Formula; Space group; Case; Method; Largest Zr–ligand distance in the first coordination shell [Å]; Mean ε_trans [%]
TiZr2HfO8; Pm; uniaxially strained by +1.2% along [100]; PBEsol; 2.123; -0.516